Computed values

With PBE+D3(BJ), we obtain for a (010) slab of lautite (CuAsS) [Pnma] (t_film = 3.8 Å) (remark: doubtful: the gap is so narrow that the bands may be crossed or inverted) a calculated smallest direct gap of 0.097 eV.